Computed values

When monoclinic (P21/c) HfO2 where Y and Sc occupy 3.12% and 3.12% of the cation sites and compensating vacancies occupy 1.56% of the O sites (stress-free, one quasi-random Hf30YScO63 cell) is calculated with DFT (r2SCAN) (remark: not checked against measurements), the mean high-frequency relative permittivity is 4.50.

When polar orthorhombic (Pca21) HfO2 with Lu on 6.25% of the cation sites and compensating vacancies on 1.56% of the O sites (stress-free, one quasi-random Hf30Lu2O63 cell) is calculated with hybrid DFT (HSE06) (remark: not checked against measurements), the mean high-frequency relative permittivity is 4.36.

We ran DFT (PBEsol) on tetragonal ZrO2 in P42/nmc with Y at 6.25% of the cation sites, compensating O vacancies at 1.56% and non-compensating O vacancies at 1.56% of the O sites (stress-free, one quasi-random Zr30Y2O62 cell) (remark: not checked against measurements) and found that its mean high-frequency relative permittivity is 5.77.

We ran DFT (r2SCAN) on tetragonal (P42/nmc) Hf0.25Zr0.75O2 doped with 3.12 at.% Ce (cation basis) (stress-free, one quasi-random Zr24Hf7CeO64 cell) (remark: not checked against measurements) and found that its mean high-frequency relative permittivity is 5.07.